amorphous Al$_2$O$_3$ on the (001) surface of bixbyite In$_2$O$_3$, Al atom (bonded to 5 O at 1.74 to 2.03 Å; 3.8 Å from the defect's centre; 1.4 Å into the amorphous Al2O3 from the interface) at an O vacancy with 2 N in place of 2 O beside it (charge +4; 0.9 Å into the amorphous Al2O3 from the interface) in a stack / HSE06 ΔSCF (remark: atoms' shifts narrowly missed their lab check; one small model of the interface; includes a wider rearrangement of the stack; atoms move off their sites; the frozen core made Al's shifts 12% off in test molecules) / core-level Al 2p binding-energy shift (relative to the mean line inside the amorphous Al2O3 without the defect) 0.24 eV